BaIrRhB2 (space group I-4m2) by PBEsol → mean atomic volume 17.1 Å3/atom